Simulation summary

formula & symmetry & case & functional & remark & result \\
\hline
C15 Laves phase BaRh₂ & - & - & rev-vdW-DF2 & - & density of electronic states g(E) within roughly 0.4 eV on either side of the Fermi level 1.502 states/eV per atom \\
ordered Mg₀.₈Cd₀.₂Ag & P4/mmm & point defect In_Mg (site 1 of 2), dopant: In, 25% & r2SCAN & - & density of electronic states g(E) within roughly 0.4 eV on either side of the Fermi level 0.245 states/eV per atom \\
ordered Hf₀.₂₅Zr₀.₅Ti₀.₂₅N & P4/mmm & - & PBE & - & density of electronic states g(E) within roughly 0.4 eV on either side of the Fermi level 0.410 states/eV per atom \\
Y₂ClF & - & 2D slab & PBEsol & doubtful & density of electronic states g(E) within roughly 0.4 eV on either side of the Fermi level 0.955 states/eV per atom \\
Sn₂Si₃Ge₄C & P3m1 & - & PBEsol & - & density of electronic states g(E) within roughly 0.4 eV on either side of the Fermi level 0.211 states/eV per atom \\
ullmannite-type PdSbSe & - & - & PBE & - & density of electronic states g(E) within roughly 0.4 eV on either side of the Fermi level 0.393 states/eV per atom \\
CaZn₂AsSb & P3m1 & neutral point defect V_Sb, supercell of 30 atoms & PBEsol & - & density of electronic states g(E) within roughly 0.4 eV on either side of the Fermi level 0.133 states/eV per atom \\
AlB₄N₄P & R3m & - & PBE & - & density of electronic states g(E) within roughly 0.4 eV on either side of the Fermi level 0.033 states/eV per atom \\
Rb₂PdAgF₆ & I4/mmm & - & rev-vdW-DF2 & - & density of electronic states g(E) within roughly 0.4 eV on either side of the Fermi level 0.288 states/eV per atom \\
Ca2TiNbO6 & P4/mmm & - & PBEsol & - & density of electronic states g(E) within roughly 0.4 eV on either side of the Fermi level 0.201 states/eV per atom \\
ordered SnCdS₀.₅Se₁.₅ & Pm & point defect Ga_Cd (next to 6 Se), dopant: Ga, 25% & SCAN & - & density of electronic states g(E) within roughly 0.4 eV on either side of the Fermi level 0.158 states/eV per atom \\
CoPt2NiAl4 & Amm2 & Cu substituting for Pt (site 2 of 2), under +1.5% of biaxial strain in the (001) plane (on the ordered crystal's own axes), 25% Cu & PBE & - & density of electronic states g(E) within roughly 0.4 eV on either side of the Fermi level 0.444 states/eV per atom; spin polarisation of the electronic states near the Fermi level -4.77 %; total spin magnetic moment of the cell 0.935 μ_B; largest atomic spin magnetic moment 0.432 μ_B \\
LuOs₂ & P6₃/mmc & - & PBE & - & density of electronic states g(E) within roughly 0.4 eV on either side of the Fermi level 0.928 states/eV per atom \\
CoNiSi₄ & Pmmn & - & LDA & - & density of electronic states g(E) within roughly 0.4 eV on either side of the Fermi level 0.193 states/eV per atom \\
HfWN₂ & P-6m2 & - & BLYP & - & density of electronic states g(E) within roughly 0.4 eV on either side of the Fermi level 0.191 states/eV per atom \\
ordered PdSe₀.₇₅S₁.₂₅ & R3 & - & PBE & - & density of electronic states g(E) within roughly 0.4 eV on either side of the Fermi level 0.581 states/eV per atom \\
La₄InSnGe₄ & P4/m & neutral point defect V_La, supercell of 30 atoms & PBE+D3(BJ) & - & density of electronic states g(E) within roughly 0.4 eV on either side of the Fermi level 0.505 states/eV per atom \\
HfZr₂N₃ & P-3m1 & - & PBE & - & density of electronic states g(E) within roughly 0.4 eV on either side of the Fermi level 0.319 states/eV per atom \\
TiOBr & Pmmn & point defect Te_Br, dopant: Te, 12.5% & rev-vdW-DF2 & - & density of electronic states g(E) within roughly 0.4 eV on either side of the Fermi level 0.563 states/eV per atom \\
ordered Au₅Sb₀.₅As₀.₅ & R32 & - & PBEsol & - & density of electronic states g(E) within roughly 0.4 eV on either side of the Fermi level 0.332 states/eV per atom \\
Ag & Fm-3m & - & PBE+D4 & doubtful: the k-mesh, or the interpolation on it, may be too coarse & density of electronic states g(E) within roughly 0.4 eV on either side of the Fermi level 0.314 states/eV per atom \\
Hf2AuCuSi4 & P-4m2 & Mn substituting for Cu, 1 in 4 & PBEsol & doubtful & density of electronic states g(E) within roughly 0.4 eV on either side of the Fermi level 0.435 states/eV per atom; total spin magnetic moment of the cell 0.001 μ_B; largest atomic spin magnetic moment 0.000 μ_B; spin polarisation of the electronic states near the Fermi level -0.46 % \\
Ta3CN2 & R32 & Ti substituting for Ta, 1 in 12 & r2SCAN+SOC & - & density of electronic states g(E) within roughly 0.4 eV on either side of the Fermi level 0.473 states/eV per atom \\
ordered Sn₀.₃₇₅Si₀.₁₂₅Ge₀.₅ & P3m1 & neutral point defect Snᵢ, supercell of 32 atoms & PBE & - & density of electronic states g(E) within roughly 0.4 eV on either side of the Fermi level 0.245 states/eV per atom \\
TiMoS₂Se₂ & P-6m2 & neutral point defect V_Se, supercell of 24 atoms & r2SCAN & doubtful & density of electronic states g(E) within roughly 0.4 eV on either side of the Fermi level 0.372 states/eV per atom \\
V3Cr & Fm-3m & Zr substituting for V (next to 4 Cr and 4 V), 1 in 24 & r2SCAN & - & density of electronic states g(E) within roughly 0.4 eV on either side of the Fermi level 1.343 states/eV per atom \\
TaWMoS₆ & P3m1 & point defect Te_S (site 4 of 6), 1/24 substitution & rVV10 & - & density of electronic states g(E) within roughly 0.4 eV on either side of the Fermi level 0.261 states/eV per atom \\
cubic TiC & - & - & r2SCAN & - & density of electronic states g(E) within roughly 0.4 eV on either side of the Fermi level 0.134 states/eV per atom \\
PdCoNi₅AgIn₄ & Pmm2 & - & LDA & - & density of electronic states g(E) within roughly 0.4 eV on either side of the Fermi level 0.877 states/eV per atom; spin polarisation of the electronic states near the Fermi level -13.35 %; largest atomic spin magnetic moment 0.712 μ_B \\
TaC & P6₃mc & point defect P_C (site 1 of 2), 1/16 substitution & PBE & - & density of electronic states g(E) within roughly 0.4 eV on either side of the Fermi level 0.451 states/eV per atom \\
Zr₂InC MAX phase & - & - & PBEsol & - & density of electronic states g(E) within roughly 0.4 eV on either side of the Fermi level 0.339 states/eV per atom \\
eta-TiNi₃ & P6₃/mmc & - & r2SCAN & - & density of electronic states g(E) within roughly 0.4 eV on either side of the Fermi level 0.261 states/eV per atom \\